Calculated properties

We ran r²SCAN+rVV10 on Hf2CoCu3Al2 in No. 156 (+0.8% uniaxial strain along [11-20]) and found that its cell volume per atom is 14.7 Å³ per atom. We ran PBEsol+DMFT on Ni8N in No. 225 (+0.5% uniaxial strain along [001]) and found that its maximum long-time d-shell magnetic moment in the paramagnetic phase is 0.561 μB, its largest instantaneous d-shell magnetic moment is 1.060 μB and its quasiparticle mass enhancement factor m*/mb is 2.404. When BaGe2Te3 in No. 164 is calculated with HSE, the me* is 0.27 mₑ. We ran DFT-LDA on C10H5Cl2NO2 in No. 2 (at 1 GPa) (remark: doubtful) and found that its harmonic average of the effective mass of holes over crystal directions is 4.521 mₑ. When a 2D form of ordered GeSe0.5Te0.5 (-1.5% uniaxial strain along a shortest lattice vector) is calculated with HSE, the me* is 0.13 mₑ. When ScNi5In2 in No. 139 is calculated with r²SCAN, the cell volume per atom is 13.9 Å³ per atom. We ran HSE on a 2D form of Al2Si2P3Br3 and found that its calculated Eg (direct) is 3.382 eV. We ran r²SCAN+D3(BJ)-ATM on Ta4Pd3Au in No. 6 and found that its enthalpy of formation is -0.12 eV atom⁻¹.